We ran DD-PBE0 on HSE06 geometries on Ga substituting for Si neighboring vanadium substituting for Si in 4H-carborundum (4H polytype, charge -1, spin 1/2, on the hexagonal site of Si and the quasi-cubic site of Si, about Cs symmetry, nucleus: V with 4 C at 1.92 to 1.98 Å, part of the defect and with the most spin) (remark: transition-metal guests' couplings missed their lab check; the orbital term is left out, and may be large) and found that its ⁵¹V isotropic HFCC is -62.4 MHz and its ⁵¹V anisotropic hyperfine coupling constant b (A∥ = A_iso + 2b) is -90.6 MHz.